First-principles data

non-crystalline Al2O3 with 7.2 surface OH groups per square nanometer, tricarbonyl(trimethylenemethane)ruthenium adsorbed on a full inhibitor layer of ethanol (bound by EtOH + OH* → C2H5O* + H2O; 5.4 per nm²), less one molecule per cell,, 1.11 nm² supercell, gas pressure 10 Pa
functional: transition-state theory on optB88-vdW//r2SCAN+rVV10
remark: not checked against measurements; one patch of a glass that a learned potential made; the slab has a lower form; with estimated vibrations
log10(θ) at adsorption-desorption equilibrium for the intact molecule, 250 °C, reactions ignored: -5.4

Si(111), with one H on each top Si atom, then modified (added H: 3.5 per nm²), recoil ejection of SiH2 from the surface, whole SiH2 group kicked along the outward surface normal, 2 Si–Si bonds to the surface, group's Si atom 0.94 Å below the topmost atom, 1.15 nm² cell, 0 K
functional: PBEsol on r2SCAN geometries
remark: the same calculation in r2SCAN missed its lab check on differences between elements' cohesive energies
ΔE for removal of neutral SiH2 to infinity (all atoms frozen): 5.05 eV

a-InGaO (In:Ga = 1:1), O atom (bonded to 2 In and 1 Ga at 1.86 to 2.14 Å), sample 1, generated by quenching, no defect introduced
functional: r2SCAN with semicore states
remark: such values missed their lab check; a learned potential made the glass
¹⁷O NMR quadrupolar coupling parameter C_Q: 4.80 MHz

InGaZnO4 (IGZO) (P2/m, no. 10), vacancy–N defect pair (V_Zn–N_O), Ga and Zn arranged in rows, defect charge -2, total spin 1/2, O position surrounded by 2 Ga and 2 Zn at an average distance of 2.03 Å, approximate point group Cs
functional: DD-PBE0 on HSE06 geometries
sum of Ga atomic spin populations: -0.01 electrons
sum of In atomic spin populations: 0.00 electrons
sum of N atomic spin populations: 0.91 electrons
sum of O atomic spin populations: 0.10 electrons
sum of Zn atomic spin populations: 0.00 electrons

trigonal LN, As replacing O
functional: DD-RSH-CAM
remark: this method missed its lab check
(3+/+) charge transition level above the VBM: 4.32 eV
(3+/+) charge transition level below the CBM: 1.98 eV
(+/−) charge transition level above the VBM: 4.73 eV
(+/−) charge transition level below the CBM: 1.57 eV

perovskite cell of 8 SrTiO3 units with 4 of its strontium atoms replaced by barium, one quasi-random cell, (001) film at -1% biaxial strain, space group P42mc, pseudocubic axes a ≤ b
functional: LDA
remark: not checked against measurements; for one orientation of the dopants; omits the quantum motion that keeps real SrTiO3 non-polar; includes local shifts around the defects
mean polar displacement Δ_Ti along a: 0.000 Å
average polar displacement of Ti along b: 0.000 Å
average c-axis polar displacement of titanium atoms: 0.111 Å

neutral complex [MoF3(OH)(H2O)2] in water, octahedral coordination, spin triplet
functional: ωB97M-V/SMD//B3LYP-D4 with 12 explicit outer waters
sum of IAO charges on the outer-shell water molecules: 0.26 e

reaction Rh(CH2CHCH2)3(g) + AlCl3(g) + 3 H2(g) → RhAl(s) + 3 CH3CHCH2(g) + 3 HCl(g)
functional: RPBE//rev-vdW-DF2
remark: this method missed its lab check, putting depositions too far uphill
reaction energy without zero-point or thermal corrections: -1.62 eV
reaction free energy at 200 °C with each gas at 1 bar: -2.55 eV
reaction free energy at 300 °C with each gas at 1 bar: -2.80 eV
reaction free energy at 400 °C with each gas at 1 bar: -3.03 eV